Ga4C3 in R-3m, #166 / r²SCAN / second-order elastic constant C33: 248.1 GPa / second-order elastic constant C44: 95.61 GPa / Poisson's ratio (Voigt–Reuss–Hill average): 0.210 / longitudinal wave speed cL in a polycrystal: 6.905 km s⁻¹ / aggregate shear-wave velocity VS: 4.185 km s⁻¹ / θD from elastic constants: 595.5 K